Computed values

Formula, Symmetry, System, Theory, Remark, Result
AuCaGaIn, "Cmc21, No. 36", "(110) facet, d_slab = 8.3 Å", DFT (r2SCAN), -, WF 2.99 eV
double perovskite La2LiO6Ru, -, "neutral lithium antisite on the lanthanum site, 40-atom cell, chemical potentials of the pure elements", MACE-MPA-0 (machine-learned potential), not the ground state, defect formation enthalpy ΔHf 6.17 eV